With DFT (PBEsol), we obtain for Cd substituting for Cu in La2Cu2O5 (Pbam) (1 in 8) (remark: doubtful: the cells may be in different spin or electronic states, so their differences needn't come from the stated change) a substitution energy of 0.30 eV. Calculations on a Cd substitutional on Ga (9-fold site) in CaCo₂Ga₃ (#63) (1 in 12) with DFT (PBEsol) yield a substitution energy of 1.40 eV.